First-principles data

DFT-HSE06 predicts that the (100) face of Mg<sub>2</sub>CdSe<sub>2</sub>Te (Cmc2<sub>1</sub>) (13.0 Å film) has a calculated band gap of 3.09 eV.